DFT results

We ran r2SCAN on Na<sub>4</sub>LiMg<sub>2</sub>AlF<sub>12</sub> (space group P-1) and found that its total magnetic moment per atom is 0.00 μB/atom.
We ran a calculation of effective masses (r2SCAN on HSE06+D3's structure, without spin-orbit coupling) on the zirconium sulfide ZrS<sub>2</sub> (space group P-3m1) and found that its energy separation between the VBM and the opposite-spin valence band edge is 0.00 eV.
We ran r2SCAN on NaTlTeO<sub>3</sub> (space group P3<sub>1</sub>) and found that its electronic part of the relative permittivity at the r²SCAN level is 4.31.
When (ClO<sub>2</sub>)PF<sub>6</sub> (space group Cmm2) (start: r²SCAN) is calculated with G0W0 from r2SCAN, the G0W0-corrected r2SCAN minimum direct band gap is 6.35 eV and the lowest direct bandgap relative to the fundamental bandgap (one-shot GW from r2SCAN) is 0.01 eV.
When cubic perovskite KMgH<sub>3</sub> is calculated with HSE06, the calculated energy band gap is 3.56 eV.
When Zn2TeSe (space group R3m) is calculated with r2SCAN+rVV10, the ΔE<sub>f</sub> is -0.65 eV atom⁻¹.
When the Mg-Hg-Zn compound MgHgZn (space group P6<sub>3</sub>/mmc) is calculated with r2SCAN, the crystal density is 8.49 g cm⁻³, the energy of cohesion is 1.33 eV atom⁻¹ and the electronic density of states at the Fermi level N(E<sub>F</sub>) is 0.258 per eV per atom.
When LiPt2Cu (space group R3m) is calculated with r2SCAN, the crystal density is 14.00 g cm⁻³, the energy of cohesion is 4.60 eV atom⁻¹ and the electronic density of states at the Fermi level N(E<sub>F</sub>) is 0.336 per eV per atom.
When antiperovskite Y<sub>3</sub>SnC is calculated with r2SCAN, the ΔE<sub>f</sub> is -0.78 eV atom⁻¹.
When the hafnium indium nitride Hf<sub>2</sub>InN (space group P6<sub>3</sub>/mmc) is calculated with r2SCAN, the mean atomic volume is 16.7 A^3/atom.
When the sodium lithium nickel hydride NaLiNiH<sub>5</sub> (space group Pmmm) is calculated with PBEsol, harmonic, the lowest Γ-point optical phonon frequency (PBEsol, negative if imaginary) is 125 1/cm, the highest zone-centre vibrational frequency in PBEsol neglecting LO–TO splitting is 1799 1/cm, the PBEsol-calculated frequency of the lowest-lying cell-doubling phonon (negative for an unstable mode) is -34 1/cm, the largest imaginary phonon frequency from PBEsol (shown as negative, 0 if none) is -34 1/cm and the highest phonon frequency calculated with PBEsol is 1821 1/cm.
When ThBi2Te (space group Cmcm) is calculated with rev-vdW-DF2, the total magnetic moment per atom is 0.00 μB/atom.
When Nb<sub>3</sub>GeC (space group Cmcm) is calculated with r2SCAN, the average interband ε<sub>2</sub> from 800 to 2500 nm is 40.9, the volume-normalized absorption cross-section of a small spherical particle in water, averaged over λ = 700–1350 nm is 3.9 μm² per μm³ and the volume-normalized absorption cross-section of a small spherical particle in water, averaged over λ = 400–700 nm is 13.5 μm² per μm³.
We ran HSE06 on tetragonal PbSnF<sub>4</sub> (space group P4/nmm) (remark: without LO-TO splitting) and found that its highest optical phonon frequency at Γ is 443 1/cm.
We ran r2SCAN on BaSbS<sub>2</sub>I (space group Cmcm) and found that its ΔE<sub>f</sub> is -1.29 eV atom⁻¹.
When ZrNb<sub>2</sub>O<sub>6</sub>F<sub>2</sub> (space group Cm) is calculated with r2SCAN+rVV10, the mean atomic volume is 12.9 A^3/atom.